compound	case	method	remark	ΔVL on adsorption with respect to the adsorbate-free substrate [eV]
alpha-quartz SiO2(0001) bearing 9.7 geminal silanol groups per square nanometer	reacted CF2 (turned into CHF2O (with OH from the slab, on Si)), at a coverage of 0.70/nm²	r²SCAN on r²SCAN+rVV10 geometries	other products may be lower	0.25